Simulation summary

MgZn2-type KNa2 by DFT (r2SCAN) (remark: metallic, and in good metals electrons carry most of the heat) → electronic contribution to the thermal conductivity at 300 K (Wiedemann–Franz law) 72 W/m·K, B/G 2.59, longitudinal wave velocity 3.00 km s⁻¹, transverse sound velocity 1.52 km s⁻¹, mean sound velocity vm 1.70 km s⁻¹, θD 138 K, minimum lattice thermal conductivity κ_min 0.25 W/m·K
tetragonal In12Sn3Sb in P4/mmm by DFT (r2SCAN) → heat of formation 0.1 eV per atom
tetragonal Ba2Mg3In5 in P-4m2 by DFT (r2SCAN) → modulus of elasticity in shear 25.8 GPa, elastic modulus 63.2 GPa, transverse contraction ratio 0.22, theoretical density 5.15 g/cm^3, K 37.9 GPa, elastic anisotropy (universal index) 0.19
MnRhCuZn in I-4m2 by DFT (r2SCAN) → Mn 3d electron count per atom (filled states) 5.6, centre of gravity of the occupied Mn 3d states with respect to the Fermi energy -3.28 eV, Rh 4d electron count per atom (filled states) 8.7, centre of gravity of the occupied Rh 4d states with respect to the Fermi energy -2.76 eV, Cu 3d electron count per atom (filled states) 9.8, centre of gravity of the occupied Cu 3d states with respect to the Fermi energy -3.44 eV
HgSe in P63/m by hybrid DFT (HSE06) → computed Eg (direct) 0.28 eV, computed band gap in the presence of spin-orbit coupling 0.27 eV, computed SOC-corrected minimum direct gap 0.27 eV; vs observed: HgSe (F-43m): band gap = 0.0 eV (zero-gap material)
orthorhombic Rb2LiTlTe2 in Ibam by r2SCAN+rVV10 → energy above the ground-state hull 46 meV/atom, cohesive energy per atom 2.75 eV per atom, theoretical density 4.83 g/cm^3, formation energy per atom including spin-orbit coupling -0.962 eV per atom
monoclinic Co5Mn3O16 in Cm by r2SCAN+U shifted to the HSE06 gap → refractive index at 589 nm for light polarized at 39° to a 3.29, nb(589 nm) 3.56, refractive index n for 589 nm light polarised at 40° to the c axis 3.67
hexagonal ordered Ta2In0.5Al0.5C in P-6m2 by DFT (r2SCAN) → atomic volume 15 Å^3/atom
tetragonal MnIr3Al2 in P4/mmm by DFT (r2SCAN) → density of states at the Fermi energy including spin-orbit interaction 0.21 per eV per atom, SOC-corrected cohesive energy 5.76 eV per atom
BiNiPtO6 in P42nm by r2SCAN+U → B/G 2.73, longitudinal wave velocity 5.49 km s⁻¹, transverse sound velocity 2.72 km s⁻¹, mean sound velocity vm 3.06 km s⁻¹, θD 401 K, minimum lattice thermal conductivity κ_min 1.2 W/m·K
iseite (Mn2Mo3O8) by r2SCAN+U → electric field gradient Vzz at Mo -7.56 ×10²¹ V/m², EFG asymmetry (Mo) 0.37, magnitude of e²qQ/h at the Mo site 4.02 MHz, highest pure quadrupole resonance frequency of molybdenum 1.18 MHz
triclinic C16H12BrClO2S in P-1 by r2SCAN+rVV10 → ⟨q_Bader⟩(C) 0.03 e, ⟨q_Bader⟩(H) 0.07 e, ⟨q_Bader⟩(O) -1.24 e, ⟨q_Bader⟩(S) 1.41 e, ⟨q_Bader⟩(Br) -0.08 e, ⟨q_Bader⟩(Cl) -0.26 e